First-principles data

a-InGaZnO₄ cooled at a rate of 3 × 10¹² K/s, O atom (bonded to 1 In and 2 Ga; 3.16 Å from the defect) at an O vacancy (charge +2; the missing O was bonded to 1 In, 1 Ga and 1 Zn; nearest metals Ga at 2.2 Å, In at 2.3 Å, Zn at 2.3 Å, Zn at 2.7 Å and Zn at 3.2 Å) by HSE06 on r2SCAN geometries (remark: such values missed their lab check; a learned potential made the glass) -> quadrupole coupling C_Q of ¹⁷O 5.14 MHz